DFT results

| Crystal | Symmetry | System | Theory | Remark | Result |
|---|---|---|---|---|---|
| monoclinic YAl3N4 | Cm | In incorporated on the Al sublattice, ordered compound, not a random alloy, Wyckoff site 2a, 4 × N at d_avg = 1.96 Å | r²SCAN | this charge state isn't settled | dNN(In–N) at q = +1 2.13 Å; distance of the In atom from the lattice site, charge +1 0.07 Å |
| monoclinic ordered Sc0.125Al0.875N | Cm | In incorporated on the Al sublattice, ordered compound, not a random alloy, Wyckoff site 2a, 4 × N at d_avg = 1.91 Å | HSE06 | this charge state isn't settled | dNN(In–N) at q = +1 2.07 Å; distance of the In atom from the lattice site, charge +1 0.06 Å; dNN(In–N) at q = 0 2.09 Å; distance of the In atom from the lattice site, charge 0 0.03 Å; dNN(In–N) at q = -1 2.14 Å; distance of the In atom from the lattice site, charge -1 0.16 Å |
| Al7BN8 | Cm | In on Al's site, an ordered alloy, on the 4b site with 4 N neighbours at a mean 1.90 Å | DD-RSH-CAM | - | dNN(In–N) at q = 0 2.06 Å; distance of the In atom from the lattice site, charge 0 0.03 Å; dNN(In–N) at q = -1 2.10 Å; distance of the In atom from the lattice site, charge -1 0.15 Å; dNN(In–N) at q = -2 2.14 Å; distance of the In atom from the lattice site, charge -2 0.22 Å |
| orthorhombic Ta3N5 | - | In incorporated on the Ta sublattice, Wyckoff position 8f, coordinated by 6 N at 2.09 Å on average | r²SCAN | this charge state isn't settled | dNN(In–N) at q = +4 2.05 Å; distance of the In atom from the lattice site, charge +4 0.20 Å; dNN(In–N) at q = -2 2.05 Å; distance of the In atom from the lattice site, charge -2 0.09 Å |
| monoclinic ordered Ga0.125Al0.875N | Cm | In incorporated on the Ga sublattice, chemically ordered alloy | HSE06 | - | dNN(In–N) at q = 0 2.08 Å; distance of the In atom from the lattice site, charge 0 0.01 Å |
| alpha-Si3N4 | P31c | In on Si's site, on the 6c site with 4 N neighbours at a mean 1.74 Å | DD-RSH-CAM | - | dNN(In–N) at q = +1 2.04 Å; distance of the In atom from the lattice site, charge +1 1.58 Å; dNN(In–N) at q = 0 1.97 Å; distance of the In atom from the lattice site, charge 0 0.22 Å; dNN(In–N) at q = -1 1.99 Å; distance of the In atom from the lattice site, charge -1 0.11 Å |
| cubic BN | F-43m | In incorporated on the B sublattice | HSE06 | this charge state isn't settled | dNN(In–N) at q = 0 1.90 Å; distance of the In atom from the lattice site, charge 0 0.01 Å |